rev-vdW-DF2 predicts that the reaction Si3H8* → SiH3SiH2* + SiH3* on Ni/Si-terminated NiSi(010) (axes b < a < c) (remark: this method missed its lab check; an adsorbate has partly split) has an activation barrier from the adsorbed reactant of 0.76 eV.

CCSD(T)//ωB97X-D3(BJ) predicts that cleavage of the LaO–Br bond in gas-phase LaOBr (remark: not checked against measurements) has a bond dissociation energy at 0 K of 4.19 eV.

DFT (PBEsol) predicts that Sb_Si at the Σ11 (113)[1-10] symmetric tilt grain boundary in CaF2-type CoSi2 (one segregated atom for every 0.94 nm² of boundary) (remark: not checked against measurements; the fracture surfaces are metastable) has a Rice-Wang change in the work of separation per solute atom (negative if embrittling) (solute at its most stable site on either fracture surface) of -2.02 eV.

HSE06-D3(BJ)//r2SCAN+rVV10 gives NH3 adsorbed on a full inhibitor layer of bis(dimethylamino)dimethylsilane (bound by SiMe2(NMe2)2 + H* → SiC4H12N* + C2H7N; 2.1 per nm²) on amorphous SiO2 with 4.1 OH per nm² (1.45 nm² cell) (remark: r2SCAN+rVV10 missed its lab check on layers' densities and losses; one patch of a glass that a learned potential made; the slab has a lower form) a molecular adsorption energy (negative if bound) of -0.32 eV.

HSE06 hybrid DFT gives Co at the Zn position (Co_{Zn}) in zinc oxide (ZnO) (lowest formation energy configuration for each q) (remark: not checked against measurements) a lowest principal value of the elastic dipole (positive if it expands the crystal) (charge +1, Fermi level at the valence band top) of 0.0 eV, a middle principal value of the elastic dipole (positive if it expands the crystal) (charge +1, Fermi level at the valence band top) of 0.8 eV and a highest principal value of the elastic dipole (positive if it expands the crystal) (charge +1, Fermi level at the valence band top) of 1.7 eV.

r2SCAN ΔSCF predicts that a defect pair of C at a substitutional site and F in an interstitial position (C_{Si}–F_{i}) in silicon (Si) (charge -1, atom: F with 2 Si at 1.89 to 2.01 Å, part of the defect) (remark: such values missed their lab check, which had only other elements; one k-point can split like atoms by about 0.3 eV) has a core-level F 1s binding-energy shift (relative to interstitial F at charge +1) of -3.73 eV, an initial-state part of the F 1s shift (relative to interstitial F at charge +1) of -3.08 eV and a final-state (screening) part of the F 1s shift (relative to interstitial F at charge +1) of -0.65 eV.

r2SCAN on r2SCAN+rVV10 geometries predicts that a vacancy of O at the 180° domain wall on (100) in polar orthorhombic (Pca21) HfO2 (with the tetragonal pattern reversed and the polar layers in register, charge 0, defect at (0.25, 0.25, 0.25) of the non-polar parent's cell, 4-fold O site, one defect per 51 Å² of wall) (remark: not checked against measurements) has a binding energy to the wall (positive if they attract) of 0.096 eV and a size of its energy difference between the two domains of 0.000 eV.

r2SCAN + defect scattering theory gives Ni at the Si position (Ni_{Si}) in vanadium disilicide (VSi2) (P6222, no. 180) (remark: not checked against measurements; only the initial slope, as a whole at.% may add far less) a residual resistivity in the dilute limit (averaged over directions) of 54.3 μΩ cm per at.%, a residual resistivity in the dilute limit (along a) of 64.8 μΩ cm per at.% and a residual resistivity in the dilute limit (along c) of 33.1 μΩ cm per at.%.